Within HSE06 on r2SCAN geometries, an In atom (neighbours O at 2.10, 2.17, 2.20, 2.20 and 2.48 Å; nearest metal Ga at 2.93 Å; 1.89 Å from the defect) at an O vacancy (charge +1; the missing O was bonded to 2 In and 1 Ga; nearest metals Ga at 1.7 Å, In at 1.9 Å, In at 2.4 Å, Zn at 3.2 Å and Zn at 3.3 Å) in a-InGaZnO$_{4}$ model prepared by cooling at 3 K/ps (remark: a learned potential made the glass; this form is never the stable one in HSE06) is found to have a net s spin on the atom (in its PAW sphere) of 0.042 electrons, a net p spin on the atom (in its PAW sphere) of 0.047 electrons and a net d spin on the atom (in its PAW sphere) of 0.017 electrons.